CrAuGeS4 (P2/m, No. 10)
functional: r²SCAN
mh* along the heaviest direction: 5.76 m_0
VB1–VB2 splitting at the VBM: 0.37 eV
minimum energy separation to the next conduction band for states near the CBM: 0.39 eV
minimum splitting between the top two valence bands near the VBM: 0.29 eV

MnSrBr4 (P2/m, No. 10)
functional: r2SCAN+U+rVV10
remark: or more
mh* along the heaviest direction: 50 m_0

LiNbO3-type ZnGeO3 (R3c, No. 161)
functional: r²SCAN
mh* along the heaviest direction: 4.52 m_0
VB1–VB2 splitting at the VBM: 0.00 eV
minimum energy separation to the next conduction band for states near the CBM: 3.69 eV
minimum splitting between the top two valence bands near the VBM: 0.00 eV

LiSbS2 (Fdd2, No. 43)
functional: r²SCAN
mh* along the heaviest direction: 0.43 m_0
density of states effective mass of holes mdh: 0.30 m_0
VB1–VB2 splitting at the VBM: 0.64 eV
minimum splitting between the top two valence bands near the VBM: 0.30 eV
maximum electron or hole effective mass over all directions: 1.36 m_0

ZrRb2Br6 (Fm-3m, No. 225)
functional: r2SCAN+rVV10
mh* along the heaviest direction: 1.48 m_0
VB1–VB2 splitting at the VBM: 0.00 eV
minimum energy separation to the next conduction band for states near the CBM: 0.00 eV
minimum splitting between the top two valence bands near the VBM: 0.00 eV
heavier-carrier mean m*: 1.81 m_0
heavier-to-lighter carrier mean effective mass ratio: 1.23

Tl2BaSe2 (R-3m)
functional: r2SCAN+rVV10
mh* along the heaviest direction: 0.41 m_0
VB1–VB2 splitting at the VBM: 1.21 eV
minimum energy separation to the next conduction band for states near the CBM: 0.57 eV
minimum splitting between the top two valence bands near the VBM: 1.10 eV
energy of the lowest opposite-spin conduction state above the conduction band minimum: 0.00 eV
absolute VBM offset between spin channels: 0.00 eV

LaSeCl (Pnma)
functional: r2SCAN+rVV10
mh* along the heaviest direction: 2.65 m_0
VB1–VB2 splitting at the VBM: 0.19 eV
minimum energy separation to the next conduction band for states near the CBM: 0.68 eV
minimum splitting between the top two valence bands near the VBM: 0.13 eV
heavier-carrier mean m*: 0.95 m_0

Al2Ga3SbAs4 (Cm, No. 8)
functional: r2SCAN+rVV10
mh* along the heaviest direction: 8.12 m_0
VB1–VB2 splitting at the VBM: 0.22 eV
minimum energy separation to the next conduction band for states near the CBM: 0.17 eV
minimum splitting between the top two valence bands near the VBM: 0.13 eV
energy of the lowest opposite-spin conduction state above the conduction band minimum: 0.00 eV
absolute VBM offset between spin channels: 0.00 eV

SnMgN2 (R-3m, No. 166)
functional: r²SCAN
mh* along the heaviest direction: 2.534 m_0
VB1–VB2 splitting at the VBM: 0.61 eV

SiSbH (Cmc2_1, No. 36)
functional: r2SCAN+rVV10
mh* along the heaviest direction: 0.84 m_0
density of states effective mass of holes mdh: 1.51 m_0
VB1–VB2 splitting at the VBM: 0.39 eV
minimum splitting between the top two valence bands near the VBM: 0.00 eV

Ta2CdSr3O9 (P-3m1, No. 164)
functional: r²SCAN
mh* along the heaviest direction: 0.91 m_0
VB1–VB2 splitting at the VBM: 0.10 eV
minimum energy separation to the next conduction band for states near the CBM: 0.20 eV
minimum splitting between the top two valence bands near the VBM: 0.00 eV

CdSbAsO6 (P312, No. 149)
functional: r²SCAN
mh* along the heaviest direction: 7.74 m_0
VB1–VB2 splitting at the VBM: 0.20 eV
min[E_CB2(k) − E_CB1(k)] for k near the CBM: 3.55 eV
minimum splitting between the top two valence bands near the VBM: 0.01 eV

SbBr3 (R3, No. 146)
functional: r2SCAN+D3
mh* along the heaviest direction: 1.867 m_0
VB1–VB2 splitting at the VBM: 0.45 eV
heavier-to-lighter carrier mean effective mass ratio: 1.37
heavier-carrier mean m*: 1.47 m_0

In3PS2 (P3m1, No. 156)
functional: r2SCAN+rVV10
mh* along the heaviest direction: 1.75 m_0
VB1–VB2 splitting at the VBM: 0.22 eV
minimum energy separation to the next conduction band for states near the CBM: 1.35 eV
minimum splitting between the top two valence bands near the VBM: 0.12 eV
heavier-carrier mean m*: 0.31 m_0

Sc2Se2BrCl (Pmm2)
functional: a calculation of effective masses (r2SCAN on HSE06+D3's structure, without spin-orbit coupling)
remark: or more
mh* along the heaviest direction: 50 m_0

Mg2BaSb2 (P-3m1, No. 164)
functional: r2SCAN+rVV10
mh* along the heaviest direction: 0.66 m_0
VB1–VB2 splitting at the VBM: 0.00 eV
minimum energy separation to the next conduction band for states near the CBM: 1.44 eV
minimum splitting between the top two valence bands near the VBM: 0.00 eV
limited electron density-of-states effective mass: 1.27 m_0

BeZnCaN2 (P3m1, No. 156)
functional: r²SCAN
mh* along the heaviest direction: 1.68 m_0
VB1–VB2 splitting at the VBM: 0.00 eV
min[E_CB2(k) − E_CB1(k)] for k near the CBM: 1.75 eV
minimum splitting between the top two valence bands near the VBM: 0.00 eV
energy of the lowest opposite-spin conduction state above the conduction band minimum: 0.00 eV
absolute VBM offset between spin channels: 0.00 eV

InBiS2Cl2 (P2_1/m, No. 11)
functional: r²SCAN
remark: or more
mh* along the heaviest direction: 50 m_0

Ca3N2 (C2/m, No. 12)
functional: r²SCAN
mh* along the heaviest direction: 11.51 m_0
VB1–VB2 splitting at the VBM: 0.28 eV
minimum energy separation to the next conduction band for states near the CBM: 0.68 eV
minimum splitting between the top two valence bands near the VBM: 0.09 eV

InSCl (R3m, No. 160)
functional: r²SCAN
remark: or more
mh* along the heaviest direction: 50 m_0

TaSr2SbO6 (P2_1/c, No. 14)
functional: r²SCAN
mh* along the heaviest direction: 0.54 m_0
VB1–VB2 splitting at the VBM: 0.00 eV
minimum energy separation to the next conduction band for states near the CBM: 0.14 eV
minimum splitting between the top two valence bands near the VBM: 0.00 eV
energy of the lowest opposite-spin conduction state above the conduction band minimum: 0.00 eV
absolute VBM offset between spin channels: 0.00 eV

Mg4CaSb2Te2 (R-3m, No. 166)
functional: r²SCAN
mh* along the heaviest direction: 2.56 m_0
VB1–VB2 splitting at the VBM: 0.00 eV
minimum energy separation to the next conduction band for states near the CBM: 0.11 eV
minimum splitting between the top two valence bands near the VBM: 0.00 eV
electron Fermi surface complexity factor (r2SCAN): 7.7

Zr2N2S (P6_3/mmc, No. 194)
functional: r²SCAN
mh* along the heaviest direction: 0.57 m_0
VB1–VB2 splitting at the VBM: 0.86 eV
minimum energy separation to the next conduction band for states near the CBM: 0.38 eV
minimum splitting between the top two valence bands near the VBM: 0.70 eV
energy of the lowest opposite-spin conduction state above the conduction band minimum: 0.00 eV
absolute VBM offset between spin channels: 0.00 eV

WBi2O6 (Fmm2, No. 42)
functional: a calculation of effective masses (r2SCAN on HSE06's structure, without spin-orbit coupling)
mh* along the heaviest direction: 14.6 m_0
VB1–VB2 splitting at the VBM: 0.19 eV
minimum energy separation to the next conduction band for states near the CBM: 0.61 eV
minimum splitting between the top two valence bands near the VBM: 0.06 eV